Crystal & Case & Functional & Remark & Result \\
\hline
one H2 molecule on free-standing graphene with a divacancy whose 4 rim atoms are replaced by N & dissociated and chemisorbed & r²SCAN+rVV10 & one such state, which may not be the lowest & distance of its centre of mass from the sheet's mid-plane 0.00 Å; lateral distance of its centre of mass from the defect's centre 0.00 Å; Bader charge of the molecule's atoms together 1.13 e; shortest distance from the molecule's H to the sheet's N 1.04 Å; H-H distance between the molecule's formerly bonded atoms 2.116 Å; largest displacement of an atom of the sheet 0.16 Å \\
one H2O molecule on free-standing monolayer h-BN with a triangular nine-atom hole (six B and three N) whose 9 rim atoms each carry one H & in its physisorption well on the way in & r²SCAN+rVV10 & - & distance of its centre of mass from the sheet's mid-plane 0.95 Å; lateral distance of its centre of mass from the defect's centre 0.76 Å; angle between the line from the molecule's O to the mean of its H and the normal that points away from the sheet 62 degrees; Bader charge of the molecule -0.02 e; shortest distance from the molecule's H to the sheet's N 2.11 Å; shortest distance from the molecule's H to the sheet's H 2.03 Å \\
one H2O molecule on free-standing pristine hexagonal bilayer SiO2 & in its physisorption well & r²SCAN+rVV10 & - & distance of its centre of mass from the sheet's mid-plane 3.97 Å; angle between the line from the molecule's O to the mean of its H and the normal that points away from the sheet 115 degrees; Bader charge of the molecule -0.01 e; shortest distance from the molecule's H to the sheet's O 2.29 Å; shortest distance from the molecule's H to the sheet's Si 3.11 Å; longest O-H bond length in the molecule 0.965 Å \\